Simulation summary

amorphous In-Ga-Zn oxide (In:Ga:Zn = 4:1:1), O atom (bonded to 4 In at 2.15 to 2.55 Å), defect-free, quenched sample 3 by r2SCAN meta-GGA (remark: such values missed their lab check; a learned potential made the glass; the sign means little, as η is near 1) -> ¹⁷O C_Q 1.66 MHz, asymmetry parameter η of the electric field gradient tensor 1
amorphous multicomponent oxide with In, Ga and Zn cations in a mole ratio of 3:2:1, O atom (bonded to 3 In and 1 Zn; 2.34 Å from the defect) at an O vacancy holding one H (charge -1; as H on metal; the missing O was bonded to 3 In and 1 Ga; nearest metals Ga at 1.6 Å, In at 1.7 Å, In at 2.3 Å, In at 2.5 Å and Ga at 3.7 Å) by r2SCAN meta-GGA (remark: such values missed their lab check; a learned potential made the glass; it may ionize in a larger cell; metals trap two of the electrons, and in HSE06 such forms are almost never as stable as charge +1; the sign means little, as η is near 1) -> ¹⁷O C_Q 3.83 MHz, asymmetry parameter η of the electric field gradient tensor 0.90
glassy InGaZnO₄, O atom (neighbours Zn at 1.86 Å (which has 3 O), In at 2.04 Å (5 O), In at 2.10 Å (5 O); 3.3 Å from the defect) at an O vacancy (charge +2; the missing O was bonded to 2 In and 1 Ga; nearest metals In at 2.3 Å, Ga at 2.9 Å, In at 3.0 Å, Ga at 3.7 Å and Ga at 3.8 Å) by HSE06 on r2SCAN geometries (remark: such values missed their lab check; a learned potential made the glass) -> ¹⁷O C_Q 4.76 MHz, asymmetry parameter η of the electric field gradient tensor 0.05
amorphous multicomponent oxide with In, Ga and Zn cations in a mole ratio of 1:1:4, O atom (bonded to 4 Zn; 2.58 Å from the defect) at an O vacancy holding two H (charge 0; as two H on metals; the missing O was bonded to 1 In and 3 Zn; nearest metals Zn at 1.9 Å, Zn at 2.1 Å, Zn at 2.3 Å, In at 2.6 Å and Zn at 3.1 Å) by r2SCAN meta-GGA (remark: such values missed their lab check; a learned potential made the glass) -> ¹⁷O C_Q -2.22 MHz, asymmetry parameter η of the electric field gradient tensor 0.24
amorphous multicomponent oxide with In, Ga and Zn cations in a mole ratio of 3:1:1, O atom (bonded to 3 In and 1 Zn; 2.59 Å from the defect) at an O vacancy holding two H (charge 0; as two H on metals; the missing O was bonded to 2 In and 2 Zn; nearest metals Zn at 1.9 Å, In at 2.2 Å, Zn at 2.5 Å, In at 2.5 Å and Zn at 3.0 Å) by HSE06 on r2SCAN geometries (remark: such values missed their lab check; a learned potential made the glass) -> ¹⁷O C_Q -2.35 MHz
amorphous multicomponent oxide with In, Ga and Zn cations in a mole ratio of 1:3:2, O atom (bonded to 1 In and 2 Ga; 2.94 Å from the defect) at interstitial H (charge -1; as H on metal; nearest metals Zn at 1.8 Å, In at 1.9 Å, Ga at 2.7 Å, In at 3.2 Å and Ga at 3.2 Å) by HSE06 on r2SCAN geometries (remark: such values missed their lab check; a learned potential made the glass; usually not the lowest form at this charge) -> ¹⁷O C_Q 5.73 MHz
Ga-Zn-O in the amorphous phase (Ga:Zn at. ratio 1:5), O atom (bonded to 3 Zn; to 4 Zn without the defect; 3.31 Å from the defect) at interstitial H (charge -1; as a hydroxyl; nearest metals Zn at 2.4 Å, Zn at 2.4 Å, Zn at 2.6 Å, Zn at 2.6 Å and Zn at 2.7 Å) by HSE06 on r2SCAN geometries (remark: such values missed their lab check; a learned potential made the glass; metals trap two of the electrons, and in HSE06 such forms are almost never as stable as charge +1; includes a lasting rearrangement of the glass) -> ¹⁷O C_Q 4.50 MHz
In-Ga-O in the amorphous phase (In:Ga at. ratio 2:1), O atom (bonded to 3 In and 1 Ga; 3.74 Å from the defect) at an O vacancy (charge 0; the missing O was bonded to 1 In and 2 Ga; nearest metals Ga at 2.0 Å, In at 2.1 Å, Ga at 2.3 Å, In at 2.4 Å and In at 3.2 Å) by r2SCAN meta-GGA (remark: such values missed their lab check; a learned potential made the glass) -> ¹⁷O C_Q -1.69 MHz, asymmetry parameter η of the electric field gradient tensor 0.79